Computed values

Compound & System & Theory & Remark & Ionization potential [eV] \\
\hline
PtHfS$_{2}$Se$_{2}$ & 2D sheet & DFT-r2SCAN & doubtful & 6.0 \\
BiSb$_{3}$S$_{6}$ & 2D sheet, +1.6% in-plane biaxial strain & DFT (LDA) & - & 6.0 \\
antimony oxysulfide & 2D sheet, uniaxially strained in-plane by +4.8%, normal to a shortest lattice vector & PBEsol+D3 & - & 5.4 \\
Mo$_{2}$SeS$_{3}$ & 2D sheet, ε$_{xx}$ = +1.6%, other strain components zero, x ∥ shortest lattice vector & DFT-PBE & - & 5.6 \\
molybdenum ditelluride & 2D sheet & HSE06@PBE & - & 4.9 \\
CuLiBr$_{2}$ & 2D sheet, uniaxially strained in-plane by -0.5%, normal to a shortest lattice vector & DFT (LDA) & doubtful: the reference from which the result counts may be unsound & 5.7 \\
Pt$_{2}$SnTeS$_{2}$Se$_{3}$ & 2D sheet & DFT-r2SCAN & doubtful & 6.1 \\
Zr$_{2}$HfSe$_{6}$ & 2D sheet & DFT-HSE06 & - & 6.0 \\